First-principles data

Task: estimate the r²SCAN+rVV10 shifted to the HSE06 gap result for Cr1 Ge1 S3 in R-3.
Answer: refractive index at 589 nm (E ⊥ c) 3.27 and refractive index at 589 nm for light polarized along c 2.80

Q: What does r²SCAN shifted to the HSE06 gap with spin–orbit coupling give for Bi4 Ge1 S7 in Cm?
A: The principal refractive index at 589 nm (axis inclined 11° to c) is 4.16, the index of refraction along b at a wavelength of 589 nm is 4.52 and the index of refraction at 589 nm along a principal axis tilted 26° from a is 4.38.

Q: What does r²SCAN+rVV10 shifted to the HSE06 gap give for CsGdSiS4 in P212121?
A: The index of refraction along a at a wavelength of 589 nm is 2.24, the index of refraction along b at a wavelength of 589 nm is 2.20 and the refractive index at 589 nm for light polarized along c is 2.17.

Task: estimate the r²SCAN shifted to the HSE06 gap result for H2 O10 S2 U1 in P2₁/c.
Answer: n(589 nm) nearly ⊥ ab 1.60, index of refraction along b at a wavelength of 589 nm 1.64 and index of refraction at 589 nm along a principal axis tilted 3° from a 1.66

Q: What does r²SCAN+U+rVV10 shifted to the HSE06 gap give for Ca1 Cl2 Co4 O12 Te4 in C2/c?
A: The index of refraction at 589 nm along a principal axis tilted 52° from a is 1.99, the principal refractive index at 589 nm (axis inclined 17° to c) is 2.09 and the index of refraction along b at a wavelength of 589 nm is 2.11.

Q: What does r²SCAN shifted to the HSE06 gap give for Cu1 O7 P2 Zn1 in P-1?
A: The principal refractive index at 589 nm (axis inclined 32° to c) is 1.65, the index of refraction at 50° to the b-axis for a wavelength of 589 nm is 1.77 and the index of refraction at 40° to the b-axis for a wavelength of 589 nm is 1.79.

Q: What does r²SCAN+rVV10 shifted to the HSE06 gap give for C₁₄H₁₂Cl₂CuN₄S₂ in P2₁?
A: The index of refraction at 589 nm along a principal axis tilted 52° from a is 1.92, the index of refraction along b at a wavelength of 589 nm is 1.95 and the principal refractive index at 589 nm (axis inclined 34° to c) is 2.00.

Task: estimate the r²SCAN shifted to the HSE06 gap result for K3 N2 Na1 O5 in Immm.
Answer: index of refraction along a at a wavelength of 589 nm 1.48, index of refraction along b at a wavelength of 589 nm 1.68 and refractive index at 589 nm for light polarized along c 1.56

Q: What does r²SCAN shifted to the HSE06 gap give for scheelite-type LiBiF₄?
A: The refractive index at 589 nm (E ⊥ c) is 1.70 and the refractive index at 589 nm for light polarized along c is 1.72.

Q: What does r²SCAN shifted to the HSE06 gap give for Li2 O6 Pd1 Te1 in Pnn2?
A: The index of refraction along a at a wavelength of 589 nm is 2.23, the index of refraction along b at a wavelength of 589 nm is 2.46 and the refractive index at 589 nm for light polarized along c is 2.43.

Q: What does r²SCAN+U shifted to the HSE06 gap give for C1 Cr1 K1 O7 P1 in P2₁?
A: The index of refraction at 589 nm along a principal axis tilted 32° from a is 1.80, the index of refraction along b at a wavelength of 589 nm is 2.09 and the principal refractive index at 589 nm (axis inclined 41° to c) is 2.13.

Q: What does r²SCAN+rVV10 shifted to the HSE06 gap give for CoS6F2 in P-1?
A: The index of refraction along a at a wavelength of 589 nm is 2.07, the index of refraction at 32° to the b-axis for a wavelength of 589 nm is 2.43 and the principal refractive index at 589 nm (axis inclined 44° to c) is 2.62.

Task: estimate the r²SCAN+rVV10 shifted to the HSE06 gap result for C₁₄H₁₈Br₂N₂S₂ in P-1.
Answer: index of refraction at 43° to the b-axis for a wavelength of 589 nm 1.62, principal refractive index at 589 nm (axis inclined 15° to c) 1.90 and index of refraction at 589 nm along a principal axis tilted 45° from a 2.30

Q: What does r²SCAN shifted to the HSE06 gap give for NbO2 in P21/c?
A: The principal refractive index at 589 nm (axis inclined 5° to c) is 3.26, the index of refraction along b at a wavelength of 589 nm is 3.15 and the n(589 nm) nearly ⊥ bc is 3.65.

Q: What does r²SCAN+U+rVV10 shifted to the HSE06 gap give for Ba2 Cl8 Mn1 Rb1 in P-1?
A: The index of refraction at 29° to the b-axis for a wavelength of 589 nm is 1.67, the principal refractive index at 589 nm (axis inclined 34° to c) is 1.91 and the index of refraction at 589 nm along a principal axis tilted 26° from a is 2.37.

Q: What does r²SCAN shifted to the HSE06 gap with spin–orbit coupling give for Bi3 In1 Se6 in Cmc2₁?
A: The index of refraction along a at a wavelength of 589 nm is 4.32, the index of refraction along b at a wavelength of 589 nm is 4.19 and the refractive index at 589 nm for light polarized along c is 4.38.

Q: What does r²SCAN+rVV10 shifted to the HSE06 gap give for C₁₀H₁₀F₃NO₇ in P-1?
A: The index of refraction at 29° to the b-axis for a wavelength of 589 nm is 1.55, the principal refractive index at 589 nm (axis inclined 7° to c) is 1.60 and the index of refraction at 589 nm along a principal axis tilted 18° from a is 1.65.

Task: estimate the r²SCAN+rVV10 shifted to the HSE06 gap result for Cs2AgAuCl6 in I4/mmm.
Answer: refractive index at 589 nm (E ⊥ c) 1.39 and refractive index at 589 nm for light polarized along c 2.10

Q: What does r²SCAN shifted to the HSE06 gap give for ordered Cs₁.₅Rb₀.₅MoO₄ in P-3m1?
A: The refractive index at 589 nm (E ⊥ c) is 1.76 and the refractive index at 589 nm for light polarized along c is 1.79.

Q: What does r²SCAN+rVV10 shifted to the HSE06 gap give for C₁₂H₉F₆N₄P in P2₁?
A: The index of refraction at 589 nm along a principal axis tilted 43° from a is 1.55, the index of refraction along b at a wavelength of 589 nm is 1.72 and the principal refractive index at 589 nm (axis inclined 41° to c) is 1.79.

Q: What does r²SCAN shifted to the HSE06 gap give for O10 Sc2 Se2 Te1 in P2₁/c?
A: The refractive index along c* at a wavelength of 589 nm is 1.80, the index of refraction along b at a wavelength of 589 nm is 1.91 and the index of refraction along a at a wavelength of 589 nm is 1.92.

Q: What does r²SCAN shifted to the HSE06 gap give for Mg1 Nb2 O6 in P4₂/mnm?
A: The refractive index at 589 nm (E ⊥ c) is 2.30 and the refractive index at 589 nm for light polarized along c is 2.40.

Q: What does r²SCAN+rVV10 shifted to the HSE06 gap give for Cl8 Ir1 Na2 Tl1 in P2/m?
A: The principal refractive index at 589 nm (axis inclined 27° to c) is 2.03, the index of refraction at 589 nm along a principal axis tilted 30° from a is 2.16 and the index of refraction along b at a wavelength of 589 nm is 2.70.

Q: What does r²SCAN+rVV10 shifted to the HSE06 gap give for CsGdZnS3 in Cmcm?
A: The index of refraction along a at a wavelength of 589 nm is 2.31, the index of refraction along b at a wavelength of 589 nm is 2.19 and the refractive index at 589 nm for light polarized along c is 2.31.